First-principles data

According to r2SCAN, YZrNbB6 (#160) has a magnetization M of 0.00 μ_B/atom.
According to r²SCAN+rVV10, the (110) surface plane of chalcopyrite MgSiAs2 has an ionisation energy of 5.49 eV.
According to r2SCAN, Ti5Pt3 (#193) has a calculated electronic band gap of 0.00 eV.
According to HSE06, YWB4 (Pbam) has a calculated electronic band gap of 0.00 eV.
According to r2SCAN, Hf2BAs (#194) has a bulk modulus B0 of 152 GPa.
According to HSE06 with spin-orbit coupling where it matters, over all directions, CdInPS (R3m) has a CBM effective mass of 0.13 m₀.
At the r2SCAN level, the (0001) surface plane of Hg2In4Pb3 (#164) shows a vacuum work function of 3.98 eV.
At the PBEsol level, HfTiAlN (#186) shows a magnetization M of 0.00 μ_B/atom.